- BaZn2Sb2 [P-3m1]: r2SCAN+D3(BJ)-ATM density of states within about 0.2 eV of the Fermi level 0.032 states/eV per atom
- Y2Ga2Se [R-3m], (11-20) surface, 6.1 Å film: DFT-HSE06 density of states within about 0.2 eV of the Fermi level 0.529 states/eV per atom
- (110)-oriented Al5Co4Ru surface [P4/mmm, tetragonal], 8.1 Å thick: HSEsol density of states within about 0.2 eV of the Fermi level 0.377 states/eV per atom
- CaPtZn3 [Cmcm]: r2SCAN+SOC density of states within about 0.2 eV of the Fermi level 0.346 states/eV per atom
- (110)-oriented CuIrHfSc surface [F-43m, cubic], 4.5 Å thick: r2SCAN+D3(BJ) density of states within about 0.2 eV of the Fermi level 0.908 states/eV per atom
- FePt2, (10-10) film, about 15 Å thick, with Os for the outermost Fe: TM density of states within about 0.2 eV of the Fermi level 0.864 states/eV per atom, spin polarisation near the Fermi level -9.83 %, largest spin moment on one atom 3.164 μB
- (010)-oriented Pt2W surface [Immm, orthorhombic], 9.9 Å thick: r2SCAN+SOC density of states within about 0.2 eV of the Fermi level 0.775 states/eV per atom
- (11-20)-oriented Sn2Ca surface [R-3m, rhombohedral], 11.1 Å thick: DFT-HSE06 density of states within about 0.2 eV of the Fermi level 0.524 states/eV per atom
- ThIrBi, (110) film, about 7 Å thick, with La for the outermost Th: mBEEF density of states within about 0.2 eV of the Fermi level 0.807 states/eV per atom
- NiIrSi [P4/nmm, tetragonal]: DFT-HSE06 density of states within about 0.2 eV of the Fermi level 0.564 states/eV per atom
- WNi3 [I4/mmm], (100) surface, 3.5 Å film: mBEEF density of states within about 0.2 eV of the Fermi level 1.232 states/eV per atom
- (0001)-oriented WNb3 surface [R-3m, rhombohedral], 4.6 Å thick: r2SCAN+SOC density of states within about 0.2 eV of the Fermi level 1.036 states/eV per atom
- Mg3Ga [P-6m2], (11-20) surface, 6.4 Å film: HISS density of states within about 0.2 eV of the Fermi level 0.330 states/eV per atom
- WU2 [I4/mmm, tetragonal]: DFT-HSE06 density of states within about 0.2 eV of the Fermi level 1.544 states/eV per atom, mean Fermi velocity 2.949 10⁵ m/s
- Mg5Zn [P-6m2], (11-20) surface, 6.3 Å film: r2SCAN+D3(BJ) density of states within about 0.2 eV of the Fermi level 0.449 states/eV per atom
- (11-20)-oriented CuAg surface [R-3m, rhombohedral], 6.9 Å thick: DFT-r2SCAN (remark: doubtful) density of states within about 0.2 eV of the Fermi level 0.266 states/eV per atom
- (101)-oriented Ru3HfSc2 surface [P4/mmm, tetragonal], 6.0 Å thick: DFT-HSE06 density of states within about 0.2 eV of the Fermi level 0.247 states/eV per atom
- (100)-oriented CoFe3 surface [P4/nmm, tetragonal], 4.2 Å thick: DFT-HSE06 density of states within about 0.2 eV of the Fermi level 0.293 states/eV per atom, spin polarisation near the Fermi level -24.62 %, largest spin moment on one atom 3.330 μB
- MoVAs4 [Cm, monoclinic]: BEEF-vdW density of states within about 0.2 eV of the Fermi level 0.539 states/eV per atom
- Zn6TaTi2 [P6/mmm, hexagonal]: DFT-HSE06 density of states within about 0.2 eV of the Fermi level 0.442 states/eV per atom
- AlRh5Ti4 [P4/mmm, tetragonal]: N12 density of states within about 0.2 eV of the Fermi level 1.037 states/eV per atom
- Ti3Mo2Co [P4/mmm]: DFT-PBEsol density of states within about 0.2 eV of the Fermi level 1.099 states/eV per atom, spin polarisation near the Fermi level -1.34 %, shear modulus (Hill average) 38.88 GPa, Young's modulus (Hill average) 109.0 GPa, elastic constant C11 240.2 GPa, elastic constant C12 180.3 GPa
- TiHfN2 [R-3m, rhombohedral]: BEEF-vdW density of states within about 0.2 eV of the Fermi level 0.412 states/eV per atom, mean Fermi velocity 6.157 10⁵ m/s
- (11-20)-oriented AuInSb2 surface [P3m1, trigonal], 8.6 Å thick: PBEsol+D3(BJ) density of states within about 0.2 eV of the Fermi level 0.101 states/eV per atom